r²SCAN+rVV10 gives the reaction Si-O + NH3 → Si-NH2 + H-O of one molecule with one Si-O bond in amorphous phase of La2Si2O7 (at one 1.62 Å bond picked for a low transition state, with the attacked Si bonded to 4 O, and the leaving O to 1 Si and 2 La at angles of 85° and 125° to the bond, with the molecule beside it, before it reacts) (remark: a learned potential made the glass; other bonds change too) a r(Si_attacked–O_leaving) of 1.62 Å, a Si–N distance (attacked atom to the molecule's N) of 3.32 Å, a distance between the N of the molecule and the transferred H of 1.03 Å and a r(leaving O···transferred H) of 3.15 Å.